Simulation summary

- hydroxylated α-Al2O3(0001), with 15.3 bridging OH per nm², reaction O-H* + (O)2Al(OiPr)* → (O)3Al* + iPrOH (later ligand exchange; following O-H* + AlMe2(OiPr) → O-AlMe(OiPr)* + CH4 and then O-H* + O-AlMe(OiPr)* → (O)2Al(OiPr)* + CH4; the grafted Al is bonded to two O and one OH of the surface), 1.37 nm² cell: rev-vdW-DF2//r2SCAN+rVV10 (remark: not checked against measurements) energy of reaction to the separated products 1.77 eV, surface reaction energy excluding product desorption 0.40 eV, desorption energy of the gaseous product 1.37 eV